Simulation summary

Formula	Symmetry	System	Functional	Remark	Highest zone-center phonon frequency [cm⁻¹]
Al9 Cu2 Sr1	P6/mmm	-	MACE-MPA-0 (machine-learned potential)	without LO-TO splitting	405
Mg2C3 (dimagnesium tricarbide)	Pnnm	(001) in-plane biaxial strain of -3.6%	r²SCAN	without LO-TO splitting	1796
Hf1 Mg1 Pt2 Sr1	I-4m2	-	MACE-MPA-0 (machine-learned potential)	without LO-TO splitting	262
As1 B2 Sb1	R3m	-3% uniaxial strain parallel to [1-100]	PBEsol	without LO-TO splitting	685
BaNiAs	P-6m2	-	PBEsol	without LO-TO splitting	236
TiAu2	I4/mmm	+1.2% biaxial strain in the (100) plane	PBEsol	without LO-TO splitting	220
Ca1 Co2 O6	P-31m	-	r²SCAN	without LO-TO splitting	685
Ni2In-type MnCoGe	-	(10-10) in-plane biaxial strain of +0.8%	PET-OMat-S (machine-learned potential)	without LO-TO splitting	285
Al2 Ga1 P3	P3m1	+1% uniaxial strain parallel to [0001]	PBEsol	without LO-TO splitting	435
C3 Ta2 V4	P3m1	-	PBEsol	without LO-TO splitting	683
Hf1 Ni1 Si2	P4/nmm	-	PBEsol	without LO-TO splitting	389
cubic double perovskite strontium aluminum tantalate	-	-	r²SCAN	without LO-TO splitting	868
Hg4ZnSe2Te3	Imm2	-	Stillinger-Weber (force field)	without LO-TO splitting	288
MgTe (magnesium telluride)	R-3m	-2% uniaxial strain parallel to [11-20]	r²SCAN+D3(BJ)	without LO-TO splitting	266
Zn2HfO4	C2/m	+1% biaxial strain in the (010) plane, other dimensions held	PBEsol	without LO-TO splitting	703
Cu2 Mo1 Ru3	P4/mmm	-	PBEsol	without LO-TO splitting	257
Pb1 S1 Se1 Sn1	P2/m	-	PET-OMat-S (machine-learned potential)	without LO-TO splitting	195
F8 In1 Pd2	C2/m	+0.5% uniaxial strain parallel to [010]	r²SCAN	without LO-TO splitting	597
Hg1 Zr5	P4/mmm	-	MACE-MPA-0 (machine-learned potential)	without LO-TO splitting	152
Mg1 Se1 Sn4 Te4	I4mm	-	r²SCAN	without LO-TO splitting	201
Mo4 Nb1	R-3m	-	PET-OMat-S (machine-learned potential)	without LO-TO splitting	238
Ca4N2ClI	R-3m	+2.4% biaxial strain in the (11-20) plane	HSE06	without LO-TO splitting	486
H2 Se1 Sr2	P-3m1	-	LDA	without LO-TO splitting	881
MoPt2-type VPt2	Immm	-	SG4	without LO-TO splitting	238